Q: What does scalar-relativistic r²SCAN give for a free pair of neutral aluminum and selenium atoms (head-on approach along the lowest potential curve found, at the stated c.m. energy) (remark: not checked against measurements)?
A: The turning-point distance for a collision energy of 1000 eV is 0.4814 Å and the turning-point distance for a collision energy of 3000 eV is 0.3173 Å.

Q: What does scalar-relativistic ωB97M-V give for a free pair of neutral vanadium and iodine atoms (head-on approach along the lowest potential curve found, at the stated c.m. energy) (remark: not checked against measurements)?
A: The turning-point distance for a collision energy of 1000 eV is 0.615 Å and the turning-point distance for a collision energy of 3000 eV is 0.4331 Å.

Task: estimate the scalar-relativistic MP2 result for a free pair of neutral strontium and osmium atoms (head-on approach along the lowest potential curve found, at the stated c.m. energy) (remark: not checked against measurements).
Answer: turning-point distance for a collision energy of 300 eV 0.941 Å and turning-point distance for a collision energy of 1000 eV 0.702 Å

Q: What does scalar-relativistic PBE0 give for a free pair of neutral ruthenium and antimony atoms (head-on approach along the lowest potential curve found, at the stated c.m. energy) (remark: not checked against measurements)?
A: The turning-point distance for a collision energy of 1 eV is 1.950 Å, the turning-point distance for a collision energy of 3 eV is 1.866 Å, the turning-point distance for a collision energy of 10 eV is 1.700 Å, the turning-point distance for a collision energy of 30 eV is 1.488 Å, the turning-point distance for a collision energy of 100 eV is 1.219 Å and the turning-point distance for a collision energy of 300 eV is 0.960 Å.

Q: What does scalar-relativistic PBE0 give for a free pair of neutral titanium and platinum atoms (head-on approach along the lowest potential curve found, at the stated c.m. energy) (remark: not checked against measurements; lacks spin-orbit coupling, which matters here)?
A: The turning-point distance for a collision energy of 1 eV is 1.646 Å, the turning-point distance for a collision energy of 3 eV is 1.591 Å, the turning-point distance for a collision energy of 10 eV is 1.469 Å, the turning-point distance for a collision energy of 30 eV is 1.299 Å and the turning-point distance for a collision energy of 100 eV is 1.069 Å.

Task: estimate the scalar-relativistic r²SCAN result for a free pair of neutral manganese and nickel atoms (head-on approach along the lowest potential curve found, at the stated c.m. energy) (remark: not checked against measurements).
Answer: turning-point distance for a collision energy of 1 eV 1.618 Å, turning-point distance for a collision energy of 3 eV 1.523 Å, turning-point distance for a collision energy of 10 eV 1.351 Å, turning-point distance for a collision energy of 30 eV 1.150 Å, turning-point distance for a collision energy of 100 eV 0.918 Å and turning-point distance for a collision energy of 300 eV 0.711 Å

Q: What does scalar-relativistic r²SCAN give for an isolated pair of neutral V and Hg atoms (lowest electronic state found, head-on collision, by centre-of-mass energy) (remark: not checked against measurements; r2SCAN's free V atom has a configuration that isn't the lowest in CCSD(T))?
A: The turning-point distance for a collision energy of 1 eV is 2.176 Å, the turning-point distance for a collision energy of 3 eV is 1.973 Å, the turning-point distance for a collision energy of 10 eV is 1.697 Å, the turning-point distance for a collision energy of 30 eV is 1.423 Å and the turning-point distance for a collision energy of 100 eV is 1.124 Å.

Task: estimate the scalar-relativistic ωB97M-V result for a free pair of neutral neon and rhenium atoms (head-on approach along the lowest potential curve found, at the stated c.m. energy) (remark: not checked against measurements).
Answer: turning-point distance for a collision energy of 300 eV 0.722 Å, turning-point distance for a collision energy of 1000 eV 0.515 Å and turning-point distance for a collision energy of 3000 eV 0.3524 Å

Q: What does scalar-relativistic MP2 give for a free pair of neutral hydrogen and boron atoms (head-on approach along the lowest potential curve found, at the stated c.m. energy) (remark: not checked against measurements)?
A: The turning-point distance for a collision energy of 1 eV is 0.787 Å, the turning-point distance for a collision energy of 3 eV is 0.732 Å, the turning-point distance for a collision energy of 10 eV is 0.614 Å, the turning-point distance for a collision energy of 30 eV is 0.4569 Å, the turning-point distance for a collision energy of 100 eV is 0.2673 Å and the turning-point distance for a collision energy of 300 eV is 0.1335 Å.

Task: estimate the scalar-relativistic ωB97M-V result for a free pair of neutral sodium and rubidium atoms (head-on approach along the lowest potential curve found, at the stated c.m. energy) (remark: not checked against measurements).
Answer: turning-point distance for a collision energy of 1000 eV 0.4727 Å and turning-point distance for a collision energy of 3000 eV 0.3087 Å

Task: estimate the scalar-relativistic PBE0 result for a free pair of neutral nickel and lead atoms (head-on approach along the lowest potential curve found, at the stated c.m. energy) (remark: not checked against measurements).
Answer: turning-point distance for a collision energy of 1000 eV 0.667 Å and turning-point distance for a collision energy of 3000 eV 0.4906 Å

Q: What does scalar-relativistic ωB97M-V give for an isolated pair of neutral N and Mn atoms (lowest electronic state found, head-on collision, by centre-of-mass energy) (remark: not checked against measurements)?
A: The turning-point distance for a collision energy of 1000 eV is 0.3531 Å and the turning-point distance for a collision energy of 3000 eV is 0.2189 Å.

Task: estimate the scalar-relativistic r²SCAN result for an isolated pair of neutral Li and Ta atoms (lowest electronic state found, head-on collision, by centre-of-mass energy) (remark: not checked against measurements; lacks spin-orbit coupling, which matters here).
Answer: turning-point distance for a collision energy of 1 eV 1.793 Å, turning-point distance for a collision energy of 3 eV 1.593 Å, turning-point distance for a collision energy of 10 eV 1.253 Å, turning-point distance for a collision energy of 30 eV 1.000 Å and turning-point distance for a collision energy of 100 eV 0.740 Å

Q: What does scalar-relativistic MP2 give for an isolated pair of neutral Kr and Sb atoms (lowest electronic state found, head-on collision, by centre-of-mass energy) (remark: not checked against measurements)?
A: The turning-point distance for a collision energy of 1000 eV is 0.686 Å and the turning-point distance for a collision energy of 3000 eV is 0.4812 Å.

Task: estimate the scalar-relativistic LDA result for a free pair of neutral technetium and gold atoms (head-on approach along the lowest potential curve found, at the stated c.m. energy) (remark: not checked against measurements).
Answer: turning-point distance for a collision energy of 1000 eV 0.734 Å and turning-point distance for a collision energy of 3000 eV 0.538 Å

Q: What does scalar-relativistic r²SCAN give for an isolated pair of neutral Ca and V atoms (lowest electronic state found, head-on collision, by centre-of-mass energy) (remark: not checked against measurements)?
A: The turning-point distance for a collision energy of 1000 eV is 0.4851 Å and the turning-point distance for a collision energy of 3000 eV is 0.3241 Å.

Task: estimate the scalar-relativistic CCSD(T) result for a free pair of neutral palladium and bismuth atoms (head-on approach along the lowest potential curve found, at the stated c.m. energy) (remark: not checked against measurements).
Answer: turning-point distance for a collision energy of 300 eV 1.020 Å

Task: estimate the scalar-relativistic Hartree-Fock result for an isolated pair of neutral K and Sc atoms (lowest electronic state found, head-on collision, by centre-of-mass energy) (remark: not checked against measurements).
Answer: turning-point distance for a collision energy of 3000 eV 0.3122 Å

Q: What does scalar-relativistic ωB97M-V give for a free pair of neutral niobium and lutetium atoms (head-on approach along the lowest potential curve found, at the stated c.m. energy) (remark: not checked against measurements)?
A: The turning-point distance for a collision energy of 1000 eV is 0.696 Å and the turning-point distance for a collision energy of 3000 eV is 0.515 Å.

Task: estimate the scalar-relativistic r²SCAN result for an isolated neutral Te–Te atom pair (head-on approach along the lowest potential curve found, at the stated c.m. energy) (remark: not checked against measurements).
Answer: turning-point distance for a collision energy of 1000 eV 0.744 Å and turning-point distance for a collision energy of 3000 eV 0.534 Å

Q: What does scalar-relativistic r²SCAN give for a free pair of neutral nitrogen and rubidium atoms (head-on approach along the lowest potential curve found, at the stated c.m. energy) (remark: not checked against measurements)?
A: The turning-point distance for a collision energy of 1 eV is 1.826 Å, the turning-point distance for a collision energy of 3 eV is 1.566 Å, the turning-point distance for a collision energy of 10 eV is 1.290 Å, the turning-point distance for a collision energy of 30 eV is 1.069 Å, the turning-point distance for a collision energy of 100 eV is 0.838 Å and the turning-point distance for a collision energy of 300 eV is 0.621 Å.

Q: What does scalar-relativistic Hartree-Fock give for a free pair of neutral selenium and cesium atoms (head-on approach along the lowest potential curve found, at the stated c.m. energy) (remark: not checked against measurements)?
A: The turning-point distance for a collision energy of 1000 eV is 0.685 Å and the turning-point distance for a collision energy of 3000 eV is 0.4801 Å.

Q: What does scalar-relativistic Hartree-Fock give for a free pair of neutral aluminum and tungsten atoms (head-on approach along the lowest potential curve found, at the stated c.m. energy) (remark: not checked against measurements)?
A: The turning-point distance for a collision energy of 300 eV is 0.786 Å, the turning-point distance for a collision energy of 1000 eV is 0.553 Å and the turning-point distance for a collision energy of 3000 eV is 0.384 Å.

Task: estimate the scalar-relativistic LDA result for a free pair of neutral rhenium and mercury atoms (head-on approach along the lowest potential curve found, at the stated c.m. energy) (remark: not checked against measurements).
Answer: turning-point distance for a collision energy of 300 eV 1.020 Å, turning-point distance for a collision energy of 1000 eV 0.780 Å and turning-point distance for a collision energy of 3000 eV 0.590 Å